Calculated properties

crystal & space group & system & experiment & method & electron work function [eV] \\
\hline
MnPdNiAl & P4mm & (110) surface, 4.2 Å film & - & DFT (PBE) & 4.50 \\
TiGeSi & C2/c & (001) facet, 6.5 Å slab & - & DFT (r2SCAN) & 3.92 \\
VO2(B) & C2/m & (001) surface, 6.2 Å film & VO2 (P21/c): work function = 4.81 eV & DFT (PBE) & 4.37 \\
Nb & - & (110) slab, t ≈ 9 Å, outermost Nb atoms replaced with Ta & - & DFT (PBE) & 4.74 \\